Simulation summary

Compound & Space group & Theory & Bare conduction-electron plasma energy Ep [eV] & Minimum principal-axis bare plasma energy ħω_p,min [eV] & Lowest bulk plasmon energy [eV] & Absorptance averaged over the solar spectrum in the opaque limit [%] & Visible light transmission (VLT) through a 10 nm film [%] & Width of the energy range where the principal components of Re ε differ in sign [eV] \\
\hline
Ga5Ni2Ti & I4/mmm, tetragonal & DFT-r2SCAN & 3.65 & 2.54 & 15.42 & 43 & 15 & 0.00 \\